First-principles data

At the r2SCAN meta-GGA level, rhombohedral manganese titanium oxide (MnTi3O6) (R-3) shows a formation energy from the elements of -2.98 eV/atom. At the r²SCAN+rVV10 level, MgBe2S3 (Cmc21) shows a total magnetic moment per atom of 0.00 μB per atom.